First-principles data

Compound; Symmetry; Case; Theory; Result
gallium aluminum arsenide GaAl2As3; Immm; (001) surface plane, 11.2-Å-thick slab; PBEsol; "average nearest-neighbour interatomic distance 2.538 Å; film thickness t from the outermost nuclear positions 9.740 Å; minimum distance between any two atoms 2.492 Å"
thallium gallium sulfide TlGaS2; P3m1; 2D sheet, 4 monolayers; PBE+D3(BJ); "average nearest-neighbour interatomic distance 2.483 Å; thickness between the outermost atoms 28.68 Å; mean layer spacing 7.887 Å"
cobalt nickel silicide CoNiSi2; -; (010) surface slab, roughly 12 angstroms thick, using the ordered phase's crystallographic axes, outermost cobalt atoms replaced by iridium; PBEsol; "average nearest-neighbour interatomic distance 2.268 Å; thickness between the outermost atoms 10.82 Å; distance from a substituted site to the nearest host atom in the film 2.268 Å"
LiZn intermetallic; -; (001) surface slab, approximately 7 Å thick, with Mg on the outermost Li sites; LDA; "average nearest-neighbour interatomic distance 2.573 Å; thickness between the outermost atoms 6.473 Å; distance from a substituted site to the nearest host atom in the film 2.739 Å"
NbWMo2; Cmm2; (010) surface, 9.1 Å film; PBE; "average nearest-neighbour interatomic distance 2.704 Å; film thickness t from the outermost nuclear positions 6.859 Å; minimum distance between any two atoms 2.657 Å"
AlInGa4Se6; -; sheet; PBE; "average nearest-neighbour interatomic distance 2.492 Å; thickness between the outermost atoms 4.935 Å; a 6.678 Å; mean Ga–neighbor distance (4 nearest neighbors) 2.519 Å; mean In–neighbor distance (4 nearest neighbors) 2.657 Å"
ordered PbS0.5Se0.5; Pmn21; (100) surface plane, 8.6-Å-thick slab; PBEsol; "average nearest-neighbour interatomic distance 2.781 Å; film thickness t from the outermost nuclear positions 6.433 Å; minimum distance between any two atoms 2.726 Å"
NbRu2Al intermetallic; P4/mmm; (110) surface plane, 4.4-Å-thick slab; PBE; "average nearest-neighbour interatomic distance 2.579 Å; film thickness t from the outermost nuclear positions 2.320 Å; minimum distance between any two atoms 2.570 Å"